DFT results

Sr2Ga3SnH3 [P3m1, #156] by r2SCAN+rVV10 => formation energy -0.6 eV/atom
Li3Ge4Br11 [C2/m, #12] by r2SCAN+D4 => formation energy -0.9 eV/atom
KSc2F7 [Cmmm, #65] by HSE06 => formation energy -4.0 eV/atom
Ca3GeN [Pm-3m] by r2SCAN => formation energy -0.9 eV/atom
ordered AuBr0.5Cl0.5 [Cmm2, #35] by r2SCAN+rVV10 => formation energy -0.2 eV/atom
K2PtH6 [Fm-3m] by vdW-DF3-opt2 => formation energy -0.4 eV/atom
NbVO5 [P21/m, #11] by r2SCAN+rVV10 => formation energy -2.7 eV/atom
KFeSeS [C2/m] by r2SCAN => formation energy -1.0 eV/atom
RbZr3C2O2 [R-3m, #166] by PBEsol => formation energy -1.8 eV/atom
Mg6CdIn [P-6m2, #187] by r2SCAN => formation energy -0.1 eV/atom
CsHIF7 [P-1, #2] by r2SCAN => formation energy -2.0 eV/atom
Li2MgTl [F-43m, #216] by r2SCAN => formation energy -0.2 eV/atom